Simulation summary

PBEsol on HSE06 geometries run on Si, Mo at an interstitial site (Moᵢ), q = +1, S = 1/2, approximately C_3v symmetry (remark: sensitive to the k-mesh) finished: combined contribution of all molybdenum atoms to the net spin magnetisation = 0.12 electrons, combined contribution of all silicon atoms to the net spin magnetisation = 0.88 electrons